DFT results

DD-r²SCAN run on monoclinic ZrO2 (#14), rhenium incorporated on the zirconium sublattice, in its lowest form at each charge (remark: the supercell may bias an open shell's anisotropy; not checked against measurements) finished: slope of the formation energy with tensile biaxial strain in the (001) plane (charge 0) = 83 meV/%, slope of the formation energy with tensile strain under uniaxial stress along [100] (charge 0) = -9 meV/%
LAK on r²SCAN geometries run on InGaZnO4 (amorphous, low density, 5.53 g/cm³), In atom (with a share of the trapped electrons; neighbours O at 2.06, 2.13, 2.29 and 2.40 Å; nearest metal In at 2.76 Å; 2.03 Å from the defect) at an O vacancy (charge 0; the missing O was bonded to 4 In; nearest metals In at 2.0 Å, In at 2.1 Å, In at 2.5 Å, In at 2.5 Å and Ga at 3.5 Å) (remark: such values missed their lab check, which had only other elements; a learned potential made the glass; the sign means little, as η is near 1) finished: quadrupole coupling C_Q of ¹¹⁵In = 269 MHz, field-gradient asymmetry η = 0.96